Computed values

At the DFT (r2SCAN) level, In₂SnS₅ [P1] shows a volume of 29.9 Å³/atom.

At the DFT (PBEsol) level, YMoN₃ [Ama2] (biaxially strained by +0.75% in the (010) plane) (remark: doubtful) shows a static dielectric constant of 27.4.

At the r²SCAN+rVV10 level, Pb₂S₃ [C2/m] shows a mean distance from the Pb site to its 6 nearest neighbours of 2.967 Å.

At the DFT (r2SCAN) level, HgPb₂Cl₄ [C2/m] shows a calculated band gap of 2.39 eV.

At the MACE-MPA-0 (machine-learned potential) level, TaVGa [Imma] (+1% biaxial (100) strain at constant perpendicular cell length) (remark: without LO-TO splitting) shows a highest zone-center phonon frequency of 275 cm-1.

At the DFT (r2SCAN) level, HfNbPd [P4/nmm] shows a density of states within about 0.4 eV of the Fermi level of 0.734 states/eV per atom.

At the DFT (PBEsol) level, Cs₂SeCl₄Br₂ [I4/mmm] (biaxially strained by -1.5% in the (001) plane) shows an energy relative to the unstrained cell of 0.909 meV/atom and a mean in-plane stress, positive in tension of -0.321 GPa.

According to DFT (PBEsol), ScInCdSe₃ [Cmcm] (remark: without LO-TO splitting) has a highest zone-center phonon frequency of 244 cm-1.

According to B3LYP, Mg₂BN₂Cl [C2/c] has a bulk modulus of 72 GPa.

According to GW (G₀W₀@HSE06), GaAl₅SbAs₅ [P3m1] (biaxially strained by -3% in the (0001) plane) has a calculated band gap of 1.08 eV.

According to rVV10, GeHgSe2 [R3m] (remark: doubtful: so small a gap may close between the k-points) has a calculated band gap of 0.04 eV.

At the HSE06+D3(BJ) level, ordered Zr₀.₂₅Ti₀.₇₅Te₂ [R3̄m] (uniaxial strain ε = -1% along [11̄00]) shows a calculated band gap of 0.00 eV.

At the PET-OMat-S+D3(BJ) (machine-learned potential) level, ordered LiAl₀.₅Ga₀.₅S₁.₅Se₀.₅ [P1] shows a bulk modulus of 48 GPa.

According to DFT (PBEsol), ordered Rb₀.₅Na₀.₅CdP [P4mm] has an elastic constant C33 of 27.45 GPa, an elastic constant C44 of 10.26 GPa, a Poisson's ratio (Hill average) of 0.264, a longitudinal speed of sound in a polycrystal of 3.283 km/s, a transverse speed of sound in a polycrystal of 1.860 km/s and an elastic Debye temperature of 210.0 K.

At the MS-PBEl level, W₃Cu [Immm] shows a density of states within about 0.2 eV of the Fermi level of 0.678 states/eV per atom and a mean Fermi velocity of 3.924 10⁵ m/s.

At the hybrid DFT (HSE06) level, BaMn₂Bi₂ [I4/mmm] (pressure: 1.5 GPa) shows a calculated band gap of 0.59 eV.

According to hybrid DFT (HSE06), AlB₂N₃ [Cm] (biaxially strained by +2% in the (001) plane) has a calculated smallest direct gap of 4.568 eV.

According to DFT (r2SCAN), ordered Sc₀.₆In₀.₂Ga₀.₂N [R3m] (remark: without LO-TO splitting) has a highest zone-center phonon frequency of 664 cm-1.

At the hybrid DFT (HSE06) level, Co₂NiAl [P4/mmm] (uniaxial strain ε = -2% along [110]) shows a calculated band gap of 0.00 eV.

At the DFT (r2SCAN) level, SnHgSeTe [P6̄m2] shows a density of states within about 0.2 eV of the Fermi level of 0.159 states/eV per atom.

According to AM05, PdAuSn₂ [P3̄m1] has a density of states within about 0.2 eV of the Fermi level of 0.357 states/eV per atom.

According to PET-OMat-S (machine-learned potential), La₃CuN [P4/mmm] has a formation energy of -0.62 eV/atom.

According to hybrid DFT (HSE06), BaSrMg4In2Ga2 [Amm2] (remark: without LO-TO splitting) has a highest zone-center phonon frequency of 228 cm-1.

According to DFT (r2SCAN), PNO [P32] has an energy relative to the I212121 structure of 25.45 meV/atom.